We ran r2SCAN+rVV10 with HSE06 band edges on BaZnO2 (01-12) [P3121]/CuRhO2 (01-12) [R-3m] and found that its valence band discontinuity ΔEv (positive if higher in BaZnO2) is -0.58 eV and its conduction band discontinuity ΔEc (positive if higher in BaZnO2) is 1.11 eV.
We ran r2SCAN+rVV10 with HSE06 band edges on Fm-3m SrO(100) on I-42d CaGeN2(100) and found that its valence band discontinuity ΔEv (positive if higher in SrO) is -0.77 eV and its conduction band discontinuity ΔEc (positive if higher in SrO) is -0.01 eV.
We ran r2SCAN+rVV10 with HSE06 band edges on Ga2O3 (0001) [R-3c]/GeS (100) [Pnma] and found that its valence band discontinuity ΔEv (positive if higher in Ga2O3) is -2.52 eV and its conduction band discontinuity ΔEc (positive if higher in Ga2O3) is 0.42 eV.
We ran r2SCAN+rVV10 with HSE06 band edges on CaMnO3 (001) [Pnma]/Te (10-10) [P3121] and found that its valence band discontinuity ΔEv (positive if higher in CaMnO3) is -2.19 eV and its conduction band discontinuity ΔEc (positive if higher in CaMnO3) is -0.70 eV.